DFT-PBEsol run on Ta5Mo4Co, (110) thin film, thickness ≈ 9 Å, Ru substituted for the outermost Co finished: work function = 4.7 eV